DFT results

Calculations on K3TiBr6 (P21/c) with r2SCAN+U+rVV10 yield a hole mass (along b) of 5.7 m_e. Calculations on Sr₃SnSe₄ (Pmm2, #25) with r2SCAN+rVV10 yield a hole mass (along c) of 0.17 m_e, a hole mass (along a) of 0.26 m_e and a hole mass (along b) of 22 m_e. With r2SCAN+U+rVV10, we obtain for Mg₄NiO₄(OH)₂ (P-3m1, #164) a hole mass (in the ab plane) of 1.8 m_e. Calculations on AcAlOsO6 (P312) with r²SCAN yield a hole mass (in the ab plane) of 20 m_e and a hole mass (along c) of 9.8 m_e. With r²SCAN, we obtain for Rb2NaInO3 (Cmme) a hole mass (along c) of 3.3 m_e, a hole mass (along b) of 5.1 m_e and a hole mass (along a) of 6.2 m_e. With r2SCAN+U+rVV10, we obtain for Fe(NH3)3F3 (P21/c) a hole mass (along b) of 3.5 m_e and a hole mass (along a) of 3.6 m_e. With r²SCAN, we obtain for NaLi(NO₃)₂ (C2/c, #15) a hole mass (along b) of 4.6 m_e and a hole mass (at 4° from [101]) of 12 m_e. With r2SCAN+U+rVV10, we obtain for Cs₂CrCl₆ (P6₃mc, #186) a hole mass (in the ab plane) of 5.2 m_e and a hole mass (along c) of 4.5 m_e. With r2SCAN+rVV10, we obtain for Rb₂Mn₃Se₄ (Ibam, #72) a hole mass (along a) of 1.6 m_e, a hole mass (along b) of 3.4 m_e and a hole mass (along c) of 23 m_e. With r²SCAN, we obtain for Cu₂ZnSiTe₂Se₂ (C2, #5) a hole mass (at 20° from the normal to the ab plane) of 0.53 m_e, a hole mass (along b) of 0.61 m_e and a hole mass (at 20° from a) of 0.86 m_e. Calculations on Ge₂MoF₈ (P-1, #2) with r2SCAN+U+rVV10 yield a hole mass (at 10° from [10−1]) of 2.5 m_e, a hole mass (at 20° from [1−10]) of 8.0 m_e and a hole mass (at 18° from [111]) of 33 m_e. With r2SCAN+rVV10, we obtain for RbAlBr6 (P1) a hole mass (at 17° from the normal to the bc plane) of 2.5 m_e, a hole mass (at 12° from [1−11]) of 7.3 m_e and a hole mass (at 18° from [011]) of 9.8 m_e. With r2SCAN+U, we obtain for SrCr(PO₄)₂ (P-1, #2) a hole mass (at 2° from a) of 2.0 m_e and a hole mass (at 12° from c) of 6.0 m_e. With r2SCAN+rVV10, we obtain for Cs₂AcScTe₄ (P2/m, #10) a hole mass (at 3° from a) of 0.35 m_e, a hole mass (along b) of 0.64 m_e and a hole mass (at 3° from the normal to the ab plane) of 2.6 m_e. With r²SCAN, we obtain for NaAcFeH₆ (P3m1, #156) a hole mass (along c) of 3.0 m_e. Calculations on C₆H₆N₂O₅ (P-1, #2) with r2SCAN+rVV10 yield a hole mass (at 20° from [1−11]) of 24 m_e.